{"compound": "HgMgSe₂ (mercury magnesium selenide)", "space_group": "No. 156", "method": "PET-OMat-S (machine-learned potential)", "VRH shear modulus G [GPa]": 15.00, "Young's modulus (Voigt–Reuss–Hill average) [GPa]": 40.34, "second-order elastic constant C11 [GPa]": 64.98, "second-order elastic constant C12 [GPa]": 36.94, "second-order elastic constant C13 [GPa]": 28.87, "second-order elastic constant C33 [GPa]": 70.76}
{"compound": "SnGe₂SiO₈", "space_group": "No. 47", "method": "rigid-ion Morse (force field)", "VRH shear modulus G [GPa]": 141.9, "Young's modulus (Voigt–Reuss–Hill average) [GPa]": 362.5}